Calculations on the [Au(C5H7O2)(OH)(H2O)2]⁺ cation in water (square planar, singlet, ligand bound by 1 C; ligand, in any protonation state: acetylacetonate) with ωB97M-V/SMD//B3LYP-D4 with no outer waters yield an Au–C(ligand) Wiberg bond index of 0.65, an Au–OH Wiberg bond index of 0.53, a lowest Au–H2O bond order (Wiberg) of 0.17 and an Au–H₂O Wiberg bond order (highest value) of 0.28.